{"compound": "Al3PtHf3Si2", "space_group": "#189", "method": "SCAN+rVV10", "DOS within ~0.2 eV of E_F [states/eV per atom]": 0.701}
{"compound": "alpha-WP2", "method": "DFT-LDA", "DOS within ~0.2 eV of E_F [states/eV per atom]": 0.289}
{"compound": "AlPd8", "space_group": "#139", "method": "r²SCAN", "DOS within ~0.2 eV of E_F [states/eV per atom]": 1.027}
{"compound": "VTiC", "space_group": "#31", "method": "WC", "DOS within ~0.2 eV of E_F [states/eV per atom]": 0.549}
{"compound": "hcp Ni", "space_group": "P63/mmc", "system": "+1.5% shear strain between [1-100] and [11-20]", "method": "r²SCAN", "DOS within ~0.2 eV of E_F [states/eV per atom]": 1.497, "mean Fermi velocity ⟨v_F⟩ [10⁵ m/s]": 2.605, "spin polarization around the Fermi energy [%]": -80.39, "maximum local spin moment [μ_B]": 0.732, "strain energy [meV atom⁻¹]": 0.875, "shearing stress (τ) [GPa]": 1.772, "experimental value": "unstrained Ni (fcc, Fm-3m): ordered moment 0.6 μB (for Ni, 0 K, neutron diffraction)"}
{"compound": "TiWGeSi3", "space_group": "C2", "method": "HSE", "DOS within ~0.2 eV of E_F [states/eV per atom]": 0.224}
{"compound": "Ta2WMoC4", "space_group": "Pmm2", "system": "on the lattice of Ta2WMoN4", "method": "TM", "DOS within ~0.2 eV of E_F [states/eV per atom]": 0.536}
{"compound": "InZr2S4", "space_group": "#10", "method": "r²SCAN", "DOS within ~0.2 eV of E_F [states/eV per atom]": 0.356}
{"compound": "Nb3Ta4", "space_group": "#191", "system": "(0001) in-plane biaxial strain of -1.2%", "method": "SCAN", "DOS within ~0.2 eV of E_F [states/eV per atom]": 0.855}
{"compound": "Ta3Ti", "space_group": "#63", "method": "r²SCAN", "DOS within ~0.2 eV of E_F [states/eV per atom]": 1.520}
{"compound": "V2GeN", "space_group": "#194", "system": "same cell size and shape as Ti2GeN", "method": "GGA-PBEsol", "DOS within ~0.2 eV of E_F [states/eV per atom]": 0.985}
{"compound": "AlZnSr2", "space_group": "#160", "method": "vdW-DF2", "DOS within ~0.2 eV of E_F [states/eV per atom]": 1.068, "mean Fermi velocity ⟨v_F⟩ [10⁵ m/s]": 3.057}
{"compound": "ZnV5", "space_group": "#65", "method": "HSE", "DOS within ~0.2 eV of E_F [states/eV per atom]": 0.593, "Hill-averaged shear modulus G_H [GPa]": 58.21, "VRH Young's modulus [GPa]": 157.7, "Poisson's ratio (Voigt–Reuss–Hill average)": 0.354, "polycrystalline longitudinal elastic wave velocity v_l [km s⁻¹]": 6.208, "polycrystalline shear wave velocity [km s⁻¹]": 2.951}
{"compound": "WPtCu", "space_group": "P4/nmm", "method": "r²SCAN", "DOS within ~0.2 eV of E_F [states/eV per atom]": 0.433}
{"compound": "ordered GaP0.25As0.25Sb0.5", "space_group": "#160", "system": "1.5 GPa", "method": "optB88-vdW", "DOS within ~0.2 eV of E_F [states/eV per atom]": 0.035}
{"compound": "TiAl3-type Ni3Ta", "system": "-3.6% (001) biaxial strain, out-of-plane dimension fixed", "method": "LDA+SOC", "DOS within ~0.2 eV of E_F [states/eV per atom]": 0.341, "mean Fermi velocity ⟨v_F⟩ [10⁵ m/s]": 4.650}